Calculated properties

- double perovskite Ba2YBiO6 (space group Fm-3m): HSE06 theoretical band gap 3.97 eV
- copper mercury oxide (Cu$_2$HgO$_4$) (space group I4$_1$/a), (211) surface: r²SCAN+U+rVV10 surface energy 1.29 J/m²
- cesium platinum germanide (Cs$_2$PtGe$_3$) (space group P$\bar{6}$2m), (11$\bar{2}$0) surface: r²SCAN+rVV10 (remark: perhaps lowered by a distortion) surface energy 0.41 J/m²
- Sn3Ge3N8 (space group R-3m): r²SCAN energy of formation 0.07 eV per atom